DFT results

compound; system; theory; remark; estimated final outward KE of escaped HfF4 following a recoil of 10.42 eV [eV]
fluorinated monoclinic HfO2(-111), with 18.3 F per nm², then modified (O replaced by 2 F: 2.3 per nm²); recoil ejection of HfF4 from the surface, kick along the outward normal to the group HfF4 as a whole with ligands that it shared with its neighbours, which has 3 Hf-F and 2 F-Hf bonds to the surface and whose Hf lies 1.52 Å below the highest atom, 1.31 nm² cell at 0 K; r²SCAN molecular dynamics; "not checked against measurements; may be off, as the trajectory didn't conserve energy well"; 0.18